Simulation summary

Formula  Space group  Case  Functional  Remark  Result
BaCo2P4  I4/mmm  Fe substituting for Co, 1 in 8  DFT (PBEsol)  -  near-Fermi-level density of states (DOS, window half-width ≈ 0.4 eV) 0.595 states/eV per atom
tetragonal NiAl$_{2}$B$_{2}$  P4/mbm, tetragonal  -  vdW-DF-cx  -  near-Fermi-level density of states (DOS, window half-width ≈ 0.4 eV) 0.293 states/eV per atom
trigonal HfTaN$_{2}$  P$\bar{3}$m1, trigonal  Sn substitutional on Hf, 1 of 9 replaced  SOGGA  -  near-Fermi-level density of states (DOS, window half-width ≈ 0.4 eV) 0.351 states/eV per atom
orthorhombic SrZrCu$_{10}$  Pmmm, orthorhombic  neutral vacant Cu site (site 2 of 5), 24-atom simulation cell  BEEF-vdW  -  near-Fermi-level density of states (DOS, window half-width ≈ 0.4 eV) 0.542 states/eV per atom
PtV2S6  -  sheet  DFT (PBEsol)  -  near-Fermi-level density of states (DOS, window half-width ≈ 0.4 eV) 0.226 states/eV per atom
hexagonal Hf$_{5}$Ge$_{3}$  P6$_{3}$/mcm, hexagonal  Pb substitutional on Hf (8-fold site), 1 of 20 replaced  MS1  -  near-Fermi-level density of states (DOS, window half-width ≈ 0.4 eV) 0.512 states/eV per atom
tetragonal RbF$_{2}$  I4/mmm, tetragonal  Sr substitutional on Rb, 1 of 8 replaced  DFT (PBEsol)  -  near-Fermi-level density of states (DOS, window half-width ≈ 0.4 eV) 0.899 states/eV per atom
cubic Cs$_{2}$TlMnCl$_{6}$  Fm$\bar{3}$m, cubic  neutral vacant Cl site, 40-atom simulation cell  r2SCAN+rVV10  -  near-Fermi-level density of states (DOS, window half-width ≈ 0.4 eV) 0.130 states/eV per atom; spin polarization near the Fermi level 92.59 %; total magnetization of the cell 17 Bohr magnetons; largest single-site spin moment (m$_{max}$) 4.269 Bohr magnetons
orthorhombic Pd$_{2}$SnP  Pnma, orthorhombic  -  optB86b-vdW  -  near-Fermi-level density of states (DOS, window half-width ≈ 0.4 eV) 0.305 states/eV per atom
tetragonal CrPt$_{6}$Ga  P4/mmm, tetragonal  Cd substitutional on Ga, 1 of 4 replaced  DFT (PBEsol)  -  near-Fermi-level density of states (DOS, window half-width ≈ 0.4 eV) 0.924 states/eV per atom; spin polarization near the Fermi level 43.13 %; total magnetization of the cell 9.036 Bohr magnetons; largest single-site spin moment (m$_{max}$) 2.515 Bohr magnetons
tetragonal Cu$_{4}$MnTe$_{4}$  I$\bar{4}$2m, tetragonal  -  DFT (r2SCAN)  -  near-Fermi-level density of states (DOS, window half-width ≈ 0.4 eV) 0.461 states/eV per atom; spin polarization near the Fermi level 25.97 %; largest single-site spin moment (m$_{max}$) 4.115 Bohr magnetons
orthorhombic Ba$_{2}$Bi$_{2}$O$_{7}$  Imma, orthorhombic  -  DFT (PBEsol)  doubtful: the average over energy may be far from the value at the Fermi level itself, and can even change the other way  near-Fermi-level density of states (DOS, window half-width ≈ 0.4 eV) 0.173 states/eV per atom
monoclinic CrRu$_{5}$  Cm, monoclinic  neutral Cr-on-Ru antisite defect (site 1 of 5), 36-atom simulation cell  r2SCAN+rVV10  -  near-Fermi-level density of states (DOS, window half-width ≈ 0.4 eV) 0.893 states/eV per atom
tetragonal Ti$_{2}$Ru$_{4}$Ni$_{2}$AlSi$_{3}$  I4mm, tetragonal  -  BEEF-vdW  -  near-Fermi-level density of states (DOS, window half-width ≈ 0.4 eV) 0.546 states/eV per atom
tetragonal ZrPt$_{5}$Sb  P4/mmm, tetragonal  Sc substitutional on Zr, 1 of 4 replaced  DFT (r2SCAN)  -  near-Fermi-level density of states (DOS, window half-width ≈ 0.4 eV) 0.377 states/eV per atom
monoclinic Co$_{3}$NiP$_{4}$  Pm, monoclinic  neutral vacant P site (next to 4 Co and 2 Ni), 32-atom simulation cell  r2SCAN+rVV10  -  near-Fermi-level density of states (DOS, window half-width ≈ 0.4 eV) 0.447 states/eV per atom